Calculated properties

MgCdHgTe₃ in P3m1, trigonal
functional: PBEsol
a-axis lattice constant: 4.593 Å
lattice parameter c: 11.19 Å
ρ: 5.851 g/cc
mean nearest-neighbor separation: 2.802 Å

tungsten trifluoride (WF₃) in C2/m, monoclinic, +2.4% biaxial strain in the (001) plane
functional: r²SCAN+rVV10
a-axis lattice constant: 4.647 Å
lattice parameter b: 8.043 Å
lattice parameter c: 5.355 Å
ρ: 8.351 g/cc
mean nearest-neighbor separation: 2.064 Å
shortest W–neighbor distance in the first coordination shell: 2.063 Å